Calculated properties

compound	symmetry	case	method	remark	ΔE_sub [eV]
Ag₆GeSO₈	I4₁/amd	substitutional Mg on the Ag site (MgAg) (4-fold site), 1-in-12 replacement	DFT-LDA	doubtful: it includes the strain energy of another functional's geometry	-3.78
Y2PTe	R3m	La substituting for Y (3-fold site), 1 in 14	r²SCAN	-	0.10
Hf₃Sr₂S₈	C2/m	substitutional O on the S site (OS) (site 2 of 3), 1-in-16 replacement	OFR2	doubtful: it includes the strain energy of another functional's geometry	-2.31
Sc2Pt8As	P4/mmm	Ge substituting for As, 1 in 4	GGA-PBEsol	-	-0.41
Mn₂Ge	P6₃/mmc	substitutional Ga on the Mn site (GaMn) (11-fold site), 1-in-24 replacement	SevenNet-0 (machine-learned potential)	-	0.48
beta1-trinickel silicide	-	substitutional Pt on the Ni site (PtNi), 1-in-24 replacement	GGA-PBEsol	-	0.20
GaCoMnTa	F4̄3m	substitutional Ni on the Co site (NiCo), 1-in-8 replacement	r²SCAN	-	0.36
Rh₃Nb₂Ta	P4/mmm	substitutional Hf on the Ta site (HfTa), 1-in-4 replacement	HSE	-	-0.14